Simulation summary

formula; space group; functional; formation energy [eV per atom]
Ni-Pd compound NiPd3; I4/mmm; r2SCAN meta-GGA; 0.01
Pt-Cu-Ag compound Pt9Cu2Ag; P4/mmm; r2SCAN meta-GGA; -0.09
SnAs2Te4; Cmcm; r2SCAN+rVV10; -0.03
Cs2RbAg3Sb2 (cesium rubidium silver antimonide); R-3m; r2SCAN+rVV10; -0.39
La-Ir-Ga compound La2IrGa; P2_1/m; r2SCAN meta-GGA; -0.74
Tl2Nb3Br9; C2/m; r2SCAN+rVV10; -1.05
V-Cr-Co compound VCr2Co5; I4/mmm; r2SCAN meta-GGA; 0.09
Tl2PbNpF8 (thallium lead neptunium fluoride); I-4m2; r2SCAN meta-GGA; -2.95
CdFe2I2Br6; P-3; r2SCAN+U+rVV10; -0.59
Sr-Pt-Zn-In compound Sr2Pt4ZnIn3; P-4m2; r2SCAN meta-GGA; -0.76
La3Au2Ge4 (lanthanum gold germanide); C2/m; r2SCAN meta-GGA; -0.93
Pd2Ag3; P4/mmm; r2SCAN meta-GGA; -0.04
Tl2CdI2F2; I4/mmm; r2SCAN+rVV10; -1.45
RbLi2VS4 (rubidium lithium vanadium sulfide); Ama2; r2SCAN+rVV10; -1.32
ScIrPtGa; Pmmm; r2SCAN meta-GGA; -0.93
CuGaF6; R-3; r2SCAN meta-GGA; -2.26